Simulation summary

Crystal & Symmetry & Theory & Average volume per atom [Å3/atom] \\
\hline
rhombohedral Ir3 La8 Pt1 Te4 & R$\bar{3}$m, rhombohedral & r2SCAN+rVV10 & 30.1 \\
rhombohedral Li4 Pa1 S8 Sc3 & R$\bar{3}$m, rhombohedral & r²SCAN & 18.7 \\
orthorhombic Au3 Sr3 Zn2 & Cmcm, orthorhombic & r²SCAN & 25.3 \\
monoclinic O12 Ta2 Y5 & C2/m, monoclinic & r²SCAN & 13.4 \\
cubic Cl6 Cs2 Ga1 La1 & Fm$\bar{3}$m, cubic & r2SCAN+rVV10 & 35.2 \\
Ba3Ga2Sn4 & C2/m & r²SCAN & 33.2 \\
Cu3O2(AsF6) & C2/m & r2SCAN+U+rVV10 & 13.2 \\
tetragonal Ni1 Rh2 Ti3 & P4/mmm, tetragonal & r²SCAN & 14.3 \\
tetragonal Al2 Ca1 Pd1 Pt1 & P4/nmm, tetragonal & r²SCAN & 18.7 \\
rhombohedral In1 Na1 O12 S3 Zn1 & R3c, rhombohedral & r²SCAN & 13.4 \\
BaVSbO6 & P-31c & r²SCAN & 14.8 \\
tetragonal Au3 Hf2 & I4/mmm, tetragonal & r²SCAN & 18.8 \\
orthorhombic Ca3 Ga4 & Immm, orthorhombic & r²SCAN & 24.7 \\
monoclinic Mn1 Pt1 Te4 & C2/m, monoclinic & r2SCAN+rVV10 & 25.7 \\
orthorhombic Mg8 Rh1 Sn2 & Immm, orthorhombic & r²SCAN & 21.2 \\
rhombohedral Nb3 Si2 Ti3 & R32, rhombohedral & r²SCAN & 16.1 \\